First-principles data

| formula | space group | system | functional | remark | result |
|---|---|---|---|---|---|
| aluminum | Fm$\bar{3}$m, no. 225 | Cu_Al–Ti_Al defect pair, separated by 2.91 Å, their lattice sites by 2.82 Å, 4 host atoms adjacent to both, 108-site supercell | RPBE on rescaled r²SCAN geometries | the same calculation in r2SCAN missed its lab check on indium's pairs in Cu and Ag; takes r2SCAN's k-mesh correction, which is too large for this functional; may not be converged with the k-mesh | pair binding energy (positive when binding is favorable) -0.012 eV |
| GaN (wurtzite), Yb content 4.17% of cation sites | - | fully relaxed, single Ga$_{46}$Yb$_{2}$N$_{48}$ SQS | DFT (r2SCAN) | not checked against measurements | c-axis longitudinal speed of sound under open-circuit conditions 7.71 km/s |
| IGZO | P2/m, no. 10 | rhodium incorporated on the gallium sublattice, Ga and Zn ordered in rows, charge +1, spin 1/2, about Cs symmetry, nucleus: In with 6 O at 2.16 to 2.23 Å, 4.98 Å from the atom with the most spin, mean of 2 alike | r²SCAN on HSE06 geometries | - | e²Qq/h of ¹¹⁵In 180 MHz; Voronoi spin population of the atom 0.000 electrons |
| gas-phase reaction [Zr(NHMe)4]2 → 2 Zr(NHMe)4 | - | - | ωB97M-V//PBE0-D3(BJ) | not checked against measurements | dissociation enthalpy ΔH at 298 K 168.6 kJ mol⁻¹; ΔG (298 K, 1 bar) 90 kJ mol⁻¹; ΔG (500 K, 1 bar) 39 kJ mol⁻¹; ΔG (700 K, 1 bar) -10 kJ mol⁻¹ |
| (Li, Nb)-codoped w-GaN with Li on 4.17% and Nb on 4.17% of cation sites | - | fully relaxed, single Ga$_{44}$Li$_{2}$Nb$_{2}$N$_{48}$ SQS | r²SCAN+rVV10 | not checked against measurements | c-axis longitudinal speed of sound under open-circuit conditions 7.83 km/s |
| Al2O3 | R-3c | corundum-type structure, in tension along [2-1-10], other stresses relaxed | RPBE | - | σ$_{true}$ at 1% tensile strain 3.61 GPa; σ$_{true}$ at 2.5% tensile strain 8.88 GPa; σ$_{true}$ at 5% tensile strain 16.9 GPa; σ$_{true}$ at 7.5% tensile strain 23.5 GPa; σ$_{true}$ at 10% tensile strain 28.5 GPa; σ$_{true}$ at 12.5% tensile strain 31.5 GPa |
| atomic O adsorbed on Ge(100)-(2×1), with one OH and one H on each dimer, and every OH on the same side of the row | - | coverage 0.78 per nm² | r²SCAN+rVV10 | a bond of the surface opens | adsorption-induced deformation energy of the surface 0.90 eV; interaction energy of the deformed adsorbate and surface -6.46 eV; nonlocal dispersion contribution to the adsorption energy -0.07 eV; ΔZPE_ads 0.08 eV; highest-frequency harmonic mode of the adsorbate 785 cm^-1 |
| RuCl₃ on the (0001) surface of ruthenium | - | - | detailed balance with unit sticking on optB88-vdW//rev-vdW-DF2 | the same calculation in rev-vdW-DF2 missed its lab check on binding energies; some starts fell apart, so it may be short-lived | log10 k$_{des}$(200 °C) in s⁻¹ -36.1; log10 k$_{des}$(300 °C) in s⁻¹ -26.7; log10 k$_{des}$(400 °C) in s⁻¹ -20.2 |
| osmium | P6$_{3}$/mmc, no. 194 | freestanding [2$\bar{1}$$\bar{1}$0]-oriented nanowire, 0.63 nm in diameter,, periodic cell containing 6 atoms | RPBE on rescaled r²SCAN geometries | - | max. site magnetic moment 0.00 μB |
| wurtzite GaN with Be on 8.33% of the cation sites and O on 8.33% of the anion sites | - | fully relaxed, single Ga$_{44}$Be$_{4}$N$_{44}$O$_{4}$ SQS | DFT (r2SCAN) | not checked against measurements | c-axis longitudinal speed of sound under open-circuit conditions 8.19 km/s |
| hydroxylated m-HfO$_{2}$($\bar{1}$11) with terminal and bridging OH coverages of 2.3 and 2.3 nm⁻² | - | Br atom (in Br3Hf; bonded to Hf, and to Hf of the surface; Br-Hf 2.75 Å, Br-surface Hf 2.88 Å) of the adsorbed product of the step O-H* + HfBr4 → O-HfBr3* + HBr, 0.76 nm⁻² coverage | r²SCAN ΔSCF on r²SCAN+rVV10 geometries | not checked against measurements; the product may have lower forms | Br 3d5/2 core-level shift with respect to Hf-bound Br in gaseous HfBr$_{4}$ -2.46 eV; Br 3d5/2 XPS shift due to initial-state effects, relative to Hf-bound Br in HfBr$_{4}$ vapor -1.35 eV; final-state relaxation contribution to the Br 3d5/2 chemical shift from bromine bonded to hafnium in the free HfBr$_{4}$ molecule -1.11 eV |
| single oxygen vacancy with 2 extra F near the amorphous SiO$_{2}$/amorphous InGaZnO$_{4}$ heterointerface (model 2) | - | in the amorphous InGaZnO$_{4}$, 3.2 Å away from interface 1 | HISS | one site in one model; shallow levels aren't counted; includes a wider rearrangement of the stack | thermodynamically stable charge state for all Fermi levels in the gap of amorphous InGaZnO$_{4}$ 0.00 e |